Simulation summary

Calculations on the adsorbed product of the step O-SiMe2(NMe2)* + H2O → O-SiMe2(OH)* + HNMe2 (earlier: SiMe2(NMe2)2 binds at O-H and loses NMe2 as HNMe2) on hydroxylated α-Al2O3(0001), with 15.3 bridging OH per nm² (coverage 0.73 per nm²) with r2SCAN on r2SCAN+rVV10 geometries (remark: the product may have lower forms) yield a vacuum level (VL) shift due to the adsorbate, referenced to the adsorbate-free surface of 0.42 eV.
With r2SCAN on r2SCAN+rVV10 geometries, we obtain for the adsorbed product of the step O-MoCl4* + AlMe3 → O-MoMeCl3* + AlMe2Cl (earlier: MoCl5 binds at O-H and loses Cl as HCl) on silanol-terminated SiO2 (α-cristobalite, (101) face) with 4.9 single ≡Si–OH sites per nm² (0.61 nm⁻² coverage) (remark: the product may have lower forms) a vacuum level (VL) shift due to the adsorbate, referenced to the adsorbate-free surface of -0.10 eV.
With r2SCAN on r2SCAN+rVV10 geometries, we obtain for the adsorbed product of the step O-H* + Hf(NEt2)4 → O-Hf(NEt2)3* + HNEt2 on OH-terminated m-HfO2(-111) (terminal OH: 2.3 nm⁻², bridging OH: 2.3 nm⁻²) (0.76 nm⁻² coverage) (remark: the product may have lower forms) a vacuum level (VL) shift due to the adsorbate, referenced to the adsorbate-free surface of -0.68 eV.
With r2SCAN on r2SCAN+rVV10 geometries, we obtain for intact adsorbed HCOOH on amorphous Si3N4 with 4.3 NH2 and 4.3 NH per nm² (coverage 0.86 per nm²) (remark: one small patch, and a learned potential made the glass; the surface is metastable, as it has a lower form) a vacuum level (VL) shift due to the adsorbate, referenced to the adsorbate-free surface of 0.56 eV.
Calculations on reacted Br2 (split into 2 × Br (on Si)) on hydrogen-passivated Si(100)-2×1 surface with a single H on every dimer atom (0.85 nm⁻² coverage) with r2SCAN on r2SCAN+rVV10 geometries (remark: other products may be lower) yield a vacuum level (VL) shift due to the adsorbate, referenced to the adsorbate-free surface of 0.34 eV.
Calculations on intact adsorbed SiF4 on amorphous InGaZnO4 surface at a coverage of 6.9 OH per nm² (0.86 nm⁻² coverage) with r2SCAN on r2SCAN+rVV10 geometries (remark: one small patch, and a learned potential made the glass; the surface is metastable, as it has a lower form; a bond of the surface opens) yield a vacuum level (VL) shift due to the adsorbate, referenced to the adsorbate-free surface of 0.68 eV.